DFT results

Formula & Case & Method & Remark & Activation barrier from the separately adsorbed reactants [eV] \\
\hline
reaction of adsorbed H₂O with adsorbed O to give 2 adsorbed OH on Ir(100) & - & optB88-vdW//rev-vdW-DF2 & the same calculation in rev-vdW-DF2 missed its lab check; a lower minimum lies just before the saddle; the top lies below the separated reactants or products & -0.15 \\
reaction SiCl* + H* → HCl* + Si* on Ni-terminated δ-Ni2Si(100) (axes b < a < c) precovered with 15.3 Si per nm² & cell cross-section 1.05 nm^2 & RPBE//rev-vdW-DF2 & the surface itself rearranges; the barrier may be too high, as the path starts above the reactants' lowest state & 1.70 \\
reaction Ti(CH₃)Cl₃* + AlCl₃* → Ti(CH₃)Cl₂* + AlCl₄* on the Al-terminated Al₃Ti(110) surface & - & RPBE//rev-vdW-DF2 & further bonds break past the saddle & 0.97 \\
reaction CuCl* + H* → Cu* + HCl* on Al/Cu-terminated η2-CuAl(001) (axes b < c < a) & - & optB88-vdW//rev-vdW-DF2 & the same calculation in rev-vdW-DF2 missed its lab check; only an estimate, as no saddle converged & 2.01 \\
the reaction cod* + O* → cyclo[CH2CH2CHCHCH2CHCHCH]* + OH* on Pt(111) & cod: 1,5-cyclooctadiene & optB88-vdW//rev-vdW-DF2 & the same calculation in rev-vdW-DF2 missed its lab check & 0.99 \\
reaction MoBr₄* + H* → MoBr₃* + HBr* on Si-terminated Mo₃Si(110) precovered with 14.8 H per nm² & cell cross-section 1.35 nm^2 & rev-vdW-DF2 & this method missed its lab check on clean surfaces' barriers; the layer rearranges into a higher form than its reference, and a lower one may exist; an adsorbed state may be short-lived; the barrier may be too high, as the path starts above the reactants' lowest state & 2.07 \\
reaction Ni(tmeda)Cl2* + SiH3* → Ni(tmeda)Cl* + SiH3Cl* on Ni/Si-terminated NiSi(010) (axes b < a < c) & tmeda: tetramethylethylenediamine & r²SCAN+rVV10//rev-vdW-DF2 & the same calculation in rev-vdW-DF2 missed its lab check; a pose with a barely broken bond is lower; the path may rise further; only an estimate, as no saddle converged & 0.39 \\
surface reaction ZrCl₄* + AlI₃* → AlClI₃* + ZrCl₃* on an Al-terminated (110) slab of D0_23 ZrAl₃ & - & RPBE//rev-vdW-DF2 & a lower path, on which other bonds change too, may exist; a much lower path may exist; further bonds break past the saddle & 2.22 \\
the reaction Hf(NH)Cl3* + H* → Hf(NH)Cl2* + HCl* on Hf/N-terminated HfN(100) & - & rev-vdW-DF2 & this method missed its lab check; freeing the products takes more than this barrier; the path's real top is probably higher; only an estimate, as no saddle converged; a reactant or product has no intact minimum & 3.07 \\
Ti(CH₃)₂ + H → Ti(CH₃) + CH₄ reaction with all species adsorbed on Si/Ti-terminated Ti₅Si₃(0001) & - & r²SCAN+rVV10//rev-vdW-DF2 & the same calculation in rev-vdW-DF2 missed its lab check; run without spin, with rev-vdW-DF2's change with spin added; the program warned about an electronic state; only an estimate, as no saddle converged & 2.07 \\
reaction HfI₄* + SiH₃* → HfI₃* + SiH₃I* on Si-terminated HfSi(210) (axes b < c < a) & - & r²SCAN+rVV10//rev-vdW-DF2 & the same calculation in rev-vdW-DF2 missed its lab check & 0.69 \\
reaction Ni(tmeda)Cl₂* + Al(CH₃)₂* → Ni(tmeda)Cl* + Al(CH₃)₂Cl* on Al-terminated Ni₂Al₃(10-11) & tmeda: tetramethylethylenediamine & optB88-vdW//rev-vdW-DF2 & the same calculation in rev-vdW-DF2 missed its lab check; a lower path, on which other bonds change too, may exist; a much lower path may exist & 1.35 \\
reaction Ru(Me-amd)2(CO)2* + O* → Ru(Me-amd)(CO)2* + CH3NC(CH3)(O)NCH3* on Ru(10-15) precovered with 5.9 O per nm² & 1.69 nm² cell, Me-amd: N,N'-dimethylacetamidinate & RPBE//rev-vdW-DF2 & the layer rearranges into a higher form than its reference, and a lower one may exist; the search may have missed a lower arrangement of the layer; the path's real top is probably higher; only an estimate, as no saddle converged & 1.37 \\
reaction Ti(N(CH3)2)2Cl2* + H* → Ti(N(CH3)2)Cl2* + HN(CH3)2* on Al-terminated γ-TiAl(110) precovered with 6.6 H per nm² & cell cross-section 1.37 nm^2 & r²SCAN+rVV10//rev-vdW-DF2 & the same calculation in rev-vdW-DF2 missed its lab check on clean surfaces' barriers; the energy of spin polarization is rev-vdW-DF2's; the layer rearranges into a lower form than its reference; the layer has a lower arrangement that the search missed; the barrier may be too low, as DFT didn't follow the whole path; DFT didn't follow the whole path; the slab's lower magnetic state isn't used & 1.99 \\
reaction Rh(EtCp)(chd)* + O* → Rh(cyclo[C(CHCH3)CHCHCHCH])(chd)* + OH* on Rh(100) & chd: 1,3-cyclohexadiene & RPBE//rev-vdW-DF2 & - & 0.78 \\
reaction TiBr₄* + SiI₃* → TiBr₃* + SiBrI₃* on Si-terminated C49-TiSi₂(021) (axes a < c < b) & - & r²SCAN+rVV10//rev-vdW-DF2 & the same calculation in rev-vdW-DF2 missed its lab check; an adsorbed state has a lower form, perhaps behind a barrier; the surface itself rearranges; an adsorbate has partly split; close to its periodic image, so may depend on the cell's size; only an estimate, as no saddle converged; further bonds break past the saddle & 0.78 \\
adsorbed Nb(CH₃)₃Cl₂ reacting with adsorbed Si to give adsorbed Nb(CH₃)₃Cl plus adsorbed SiCl on the Si-terminated (10-12) surface of NbSi₂ precovered with 13.7 Si per nm² & cell cross-section 1.53 nm^2 & RPBE//rev-vdW-DF2 & an adsorbed state may be short-lived; a ligand has nearly left the adsorbed molecule; the surface itself rearranges; the layer has a lower arrangement that the search missed & 0.98 \\
surface step Si₃H₈* + Cl* → SiH₃SiH₂SiH₂* + HCl* on the Co/Si-terminated CoSi(100) surface at a preadsorbed Cl coverage of 8.5 nm⁻² & cell cross-section 1.17 nm^2 & rev-vdW-DF2 & this method missed its lab check on clean surfaces' barriers; the surface itself rearranges; it may split as it lands; the layer rearranges into a higher form than its reference, and a lower one may exist; the barrier may be too high, as the path starts above the reactants' lowest state & 1.96 \\
reaction CoCp2* + H* → Co(Cp)* + CpH* on Co(0001) & - & RPBE//rev-vdW-DF2 & the path may rise further; a lower path, on which other bonds change too, may exist; an H atom lies under the surface at this top, so a lower path may exist; only an estimate, as no saddle converged & 2.15 \\
Ni(tmeda)Cl₂* + B* -> Ni(tmeda)Cl* + BCl* on the (111) surface of nickel & tmeda: tetramethylethylenediamine & optB88-vdW//rev-vdW-DF2 & the same calculation in rev-vdW-DF2 missed its lab check; the path may rise further; only an estimate, as no saddle converged & 0.15 \\
CH₃C(CH₂)(CH₃)NH₂* + O* → CH₃C(CH)(CH₃)NH₂* + OH* step on the (110) surface of W & - & rev-vdW-DF2 & this method missed its lab check & 1.32 \\
the reaction TiCp2* + H* → Ti(Cp)* + CpH* on Si-terminated TiSi(210) (axes b < c < a) & - & RPBE//rev-vdW-DF2 & the surface itself rearranges; the path may rise further; a lower minimum lies just before the saddle; only an estimate, as no saddle converged & 1.32 \\
MoO₂Br₂* + Si* → MoO₂Br* + SiBr* on Mo(321) (5.4 Si/nm² precoverage) & cell cross-section 1.11 nm^2 & r²SCAN+rVV10//rev-vdW-DF2 & the same calculation in rev-vdW-DF2 missed its lab check on clean surfaces' barriers; it may split as it lands & 0.78 \\
CoH(PF₃)₄ + H → Co(PF₃)₄ + H₂ reaction with all species adsorbed on Co/Si-terminated CoSi₂(110) & - & r²SCAN+rVV10//rev-vdW-DF2 & the same calculation in rev-vdW-DF2 missed its lab check & 0.90 \\